DFT results

With vdW-DF3-opt2, we obtain for cubic PbGeO3 (space group Pm-3m, no. 221) a Poisson's ratio (Hill average) of 0.238, a longitudinal speed of sound in a polycrystal of 5.758 km/s, a transverse speed of sound in a polycrystal of 3.377 km/s and an elastic Debye temperature of 492.9 K.
Calculations on the (010) surface of monoclinic HfGeN2O (space group Cc, no. 9) (12.3 Å slab) with hybrid DFT (HSE06) yield an ionization potential of 5.57 eV.